Calculated properties

Formula	Space group	System	Theory	Remark	Highest phonon wavenumber at q = 0 (without LO–TO splitting) [1/cm]
Cd3Hg2S4Te	Imm2	under 4 GPa	PET-MAD-S 1.6 (machine-learned potential)	without LO-TO splitting	300
Cd2Hg2ZnSe5	Cm	-	PET-OMAD-S (machine-learned potential)	without LO-TO splitting	208
ordered Al0.5Ga0.5N	R3m	-	DFT (r2SCAN)	without LO-TO splitting	801
KHS	P21/m	-	DFT-PBEsol	without LO-TO splitting	2551
ZrPdCu4	F-43m	-	PET-OMat-S (machine-learned potential)	without LO-TO splitting	331
MgCd2HgTe4	P-42m	under 4 GPa	MACE-MPA-0 (machine-learned potential)	without LO-TO splitting	259
HfPtZn2	Fm-3m	-	hybrid DFT (HSE06)	without LO-TO splitting	211
NaBa2TlI6	R3	-	DFT-PBEsol	without LO-TO splitting	122